{"compound": "HgF2", "space_group": "Pnma", "system": "+1% uniaxial strain along [100]", "method": "PET-OMAD-S+D3(BJ) (machine-learned potential)", "E(ε) − E(0) [meV/atom]": 0.248, "σ_uniaxial (tensile > 0) [GPa]": 0.618}
{"compound": "tetragonal AgMg2GaSe4", "space_group": "I-42m", "method": "PBEsol", "E_form [eV per atom]": -0.81}
{"compound": "tetragonal WNb", "space_group": "P42/mmc", "system": "on the lattice of WMo", "method": "LDA", "DOS within ~0.2 eV of EF [states/eV per atom]": 0.909}
{"compound": "orthorhombic Rb2ZnO2", "space_group": "Ibam", "method": "LDA", "E_form [eV per atom]": -1.47}
{"compound": "trigonal ordered Zn0.5Hg0.5S", "space_group": "P3m1", "system": "on the lattice of ZnHgSe2", "method": "PBE0", "calculated VBM–CBM gap [eV]": 1.58}
{"compound": "orthorhombic Pb3O4", "space_group": "Pbam", "system": "+4.5% uniaxial strain along [010]", "method": "r2SCANh", "calculated Eg^dir [eV]": 2.488}
{"compound": "CaAuAs", "space_group": "P-6m2", "system": "+1.5% uniaxial strain along [1-100]", "method": "optB88-vdW", "average volume per atom [Å^3/atom]": 23.1}
{"compound": "monoclinic AlNbO4", "space_group": "C2/m", "system": "+3% uniaxial strain along [010], other dimensions held", "method": "r2SCAN", "εs": 15.1, "lab value": "unstrained AlNbO4 (C2/m): static permittivity = 12 (ceramic, microwave frequency)"}